DFT results

formula  symmetry  system  functional  remark  result
hydrogenated a-SiC containing 42 atom % H (Si₄₀C₄₄H₆₀ supercell)  -  reaction Si-Si + H2O → Si-OH + H-Si of one molecule with one Si-Si bond, single representative site, bond length 2.4 Å, nearest neighbors 1 H, 1 C and 2 Si for the attacked Si and 3 C and 1 Si for the leaving Si, whose other bonds lie at 89°, 111° and 119° to the breaking bond  r²SCAN+rVV10  this method missed its lab check on reaction energies; the glass is a bond-switching model  reaction energy relative to the gas-phase molecule and the pristine glass (negative = exothermic) 0.14 eV
gaseous RhOF2  -  name: difluorooxorhodium  ωB97M-V without VV10//ωB97X-D3(BJ)  -  molecular dipole moment 1.77 D
Ag at the (10-12)[1-210] symmetric tilt grain boundary in hcp Ru  -  substituting for Ru, 2.92 solute atoms per nm²  r²SCAN + Landauer transport  this method missed its lab check on pure metals' clean boundaries; may not be converged  ΔRA relative to the clean boundary 0.045 fΩ m²; area-specific resistance 0.590 fΩ m²; average reflection probability R 50.6 %; G/A (Landauer) 0.8586 ×10¹⁵ S/m²
Rh  Fm-3m  1/2⟨110⟩ 60° dislocation, Burgers vector 1/2⟨110⟩, line along ⟨110⟩, glide plane (111), dipole array with cores 24 Å apart  PBEsol  not checked against measurements; includes a splitting whose width the cell sets  E_c at r_0 = b 0.237 eV/Å
low quartz (silica)  -  pair made of Al on the Si site and C on the Si site (Al_Si–C_Si), charge 0, spin 1/2, about C1 symmetry, nucleus: Si with 4 O at 1.60 to 1.66 Å, 1.66 Å from the atom with the most spin  PBEsol on HSE06 geometries  -  Voronoi atomic spin population ρ -0.006 electrons
non-crystalline In–Ga–Zn oxide with [In]:[Ga]:[Zn] = 1:1:2  -  O atom (bonded to 1 In and 3 Zn; to 2 In and 2 Zn without the defect; 3.83 Å from the defect) at an O vacancy holding two H (charge 0; as two H on metals; the missing O was bonded to 1 In and 3 Zn; nearest metals Zn at 1.8 Å, In at 2.1 Å, Zn at 2.1 Å, Zn at 2.6 Å and Zn at 3.5 Å)  r2SCAN  such values missed their lab check; a learned potential made the glass  C_Q (e²qQ/h) of ¹⁷O -2.10 MHz; asymmetry η_Q of the quadrupole coupling tensor 0.29
stepped silicon (001)-(2×1) surface, rebonded SB edge structure, all other surface sites capped by H  -  reaction SiCl2(g) → SiCl2* (addition to dangling bonds; the Si atom bridges the two sites) at two neighbouring rebonded atoms at a step's foot (bare Si and bare Si), A = 4.73 nm² per surface cell  HSE06-D3(BJ)//r²SCAN+rVV10  not checked against measurements; one of the step's bonds has already formed  energy of adsorption before reaction, with negative values for bound states -1.98 eV
aqueous [Ba(C5H7O2)(H2O)7]⁺  -  distorted tricapped trigonal prismatic, singlet, ligand bound by 2 carbonyl O; ligand, in any protonation state: acetylacetonate  B3LYP-D4/C-PCM with no outer waters  -  bond distance d(O–H) for the H with the most positive atomic charge 0.970 Å; zero-point vibrational energy 717.7 kJ mol⁻¹; coordination number of Ba 9
β-Si₃N₄ (0001) facet functionalized with NH₂ at 6.0/nm² and NH at 6.0/nm²  -  C atom (in C4H12NSi; bonded to 3 H and Si; one of 2 alike) of the adsorbed product of the step N-H* + SiMe2(NMe2)2 → N-SiMe2(NMe2)* + HNMe2, 0.67 nm⁻² coverage  r²SCAN ΔSCF on r²SCAN+rVV10 geometries  its lab check passed, but had no case like this; the product may have lower forms  binding energy E_b of the carbon 1s level with respect to the vacuum level of the surface without adsorbates (calibrated to one measured line) 288.30 eV
α-divanadium carbide  -  r2SCAN cell and atomic positions, with b > c > a  LAK + Boltzmann transport with a constant mean free path  the same calculation in r2SCAN missed its lab check  single-band carrier concentration at 295 K from the absolute value of the mean R_H 1.16 ×10²² cm⁻³; Hall mobility μ_H at 295 K per nanometer of mean free path 2.65 cm²/Vs
cleavage of the Si–Ge bond by HF in water for the SiH(OH)₂-GeH₃ cluster model of SiGe  -  with 3 extra explicit water molecules and 1 M etchant, via an associative route  r²SCAN-D4/SMD//B3LYP-D4  this method missed its lab check; in ωB97M-V/SMD it lies below a neighboring minimum, so is no barrier from that side  free energy of the third activated complex (H transfer) relative to the sum of the individual reactant free energies at 25 °C 17.4 kJ mol⁻¹
clean Mo(110)  -  C atom (in C5O5W; bonded to O and W, and to 3 Mo of the surface; one of 3 alike) of the adsorbed product of the step W(CO)6 → W(CO)5* + CO*, 0.89 nm⁻² coverage  r²SCAN ΔSCF on r²SCAN+rVV10 geometries  its lab check passed, but had no case like this; the product may have lower forms  C 1s binding energy (referenced to the Fermi level, calibrated to one measured line) 284.57 eV